Simulation summary

anatase-type zirconium(IV) oxide (space group #141), (110)-plane biaxial strain: -1.2% / hybrid DFT (HSE06) / calculated bandgap: 5.51 eV [experiment: ZrO2 (phase not stated): band gap = 5.8 eV (gate oxide)]
Ta2MoSi2 (space group P4/mbm) / hybrid DFT (HSE06) / calculated bandgap: 0.00 eV
Hf5C2Ge2Sn (space group R3m) / optB88-vdW / calculated bandgap: 0.00 eV
Cr3WSb8 (space group #89), (110)-plane biaxial strain: -1.2% / r2SCAN+rVV10 / calculated bandgap: 0.00 eV
Pb5S2Se3 (space group I4/mmm), +3% biaxial strain in the (001) plane, other dimensions held / DFT (r2SCAN) / calculated bandgap: 0.80 eV
RhAsSe (space group #198) / DD-r2SCANH / calculated bandgap: 1.37 eV
Ni3PdCd8 (space group #221) / LDA (VWN) / calculated bandgap: 0.00 eV
Ca2IrB (space group #160) / hybrid DFT (HSE06) / calculated bandgap: 0.00 eV
K2AuCuSe2 (space group #12) / hybrid DFT (HSE06) / calculated bandgap: 2.26 eV
SrCuCrAs2 (space group #22) / DFT-PBEsol / calculated bandgap: 0.00 eV
Ga2O3 (space group Ia-3), at 6 GPa / M08-HX / calculated bandgap: 8.17 eV [experiment: Ga2O3 (C2/m) at ambient pressure: band gap = 4.9 eV (direct)]
ordered Rb0.5Li0.5Br (space group #71), uniaxial strain ε = -1.5% along [100] / hybrid DFT (HSE06) / calculated bandgap: 5.46 eV
CsNaS2 (space group Imm2) / hybrid DFT (HSE06) / calculated bandgap: 2.65 eV
dehydroxylated pyrophyllite (Al2Si4O11) (space group P-1), +2.25% biaxial strain in the (001) plane / HSE06+D3(BJ) / calculated bandgap: 6.02 eV
Ti3Fe2Zn (space group P4/mmm), at 2.5 GPa / HSEsol / calculated bandgap: 0.00 eV
CdAl4As4S (space group #160), (10-10)-plane biaxial strain: -1% / r2SCAN0 / calculated bandgap: 3.01 eV